Calculated properties

crystal & symmetry & functional & result \\
\hline
YNiAl4Ge2 & R-3m & r2SCAN meta-GGA & dNN(Ni–Al) 2.38 Å; dNN(Al–Ge) 2.56 Å; dNN(Y–Ge) 2.93 Å \\
LiSbSiO5 & C2/c & r2SCAN meta-GGA & dNN(Si–O) 1.62 Å; dNN(Li–O) 1.89 Å; dNN(Sb–O) 1.94 Å \\
ScHfIr6 & P4/mmm & r2SCAN meta-GGA & closest Ir–Ir contact distance 2.77 Å; dNN(Sc–Ir) 2.77 Å; dNN(Hf–Ir) 2.78 Å \\
Y6TeSe3S2 & C2/m & r2SCAN meta-GGA & dNN(Y–S) 2.74 Å; dNN(Y–Se) 2.79 Å; dNN(Y–Te) 3.00 Å \\
AuInTe2 & P3m1 & r2SCAN+rVV10 & dNN(Au–Te) 2.63 Å; dNN(In–Te) 2.78 Å \\
Y2ZnCrO6 & P-1 & r2SCAN+U & dNN(Cr–O) 1.88 Å; dNN(Zn–O) 2.01 Å; dNN(Y–O) 2.22 Å \\
YNiAu & C2/m & r2SCAN meta-GGA & closest Ni–Ni contact distance 2.29 Å; dNN(Ni–Au) 2.57 Å; dNN(Y–Ni) 2.86 Å \\
AgAu4In & C2/m & r2SCAN meta-GGA & dNN(Ag–Au) 2.92 Å; dNN(Au–In) 2.92 Å \\
Pm3AuO6 & P-1 & r2SCAN meta-GGA & dNN(Au–O) 2.00 Å; dNN(Pm–O) 2.28 Å \\
TiCu2 & P6/mmm & r2SCAN meta-GGA & closest Cu–Cu contact distance 2.44 Å; closest Ti–Ti contact distance 2.53 Å \\
Rb2Cu3PuF12 & P-1 & r2SCAN+U & dNN(Cu–F) 1.89 Å; dNN(Pu–F) 2.16 Å; dNN(Rb–F) 3.07 Å \\
K2YbP4O12 & I-4 & r2SCAN meta-GGA & dNN(P–O) 1.48 Å; dNN(Yb–O) 2.39 Å; dNN(K–O) 2.74 Å \\
NaYbAsS4 & Ama2 & r2SCAN meta-GGA & dNN(As–S) 2.19 Å; dNN(Na–S) 2.75 Å; dNN(Yb–S) 2.81 Å \\
SrCu2In2 & C2/m & r2SCAN meta-GGA & closest Cu–Cu contact distance 2.56 Å; dNN(Cu–In) 2.64 Å; dNN(Sr–Cu) 3.09 Å \\
HgBiSb & P21/m & r2SCAN+rVV10 & closest Sb–Sb contact distance 2.89 Å; dNN(Bi–Sb) 2.96 Å; dNN(Hg–Sb) 3.41 Å \\
Sr3Au2Sn7 & P2/m & r2SCAN meta-GGA & dNN(Au–Sn) 2.67 Å; dNN(Sr–Sn) 3.39 Å \\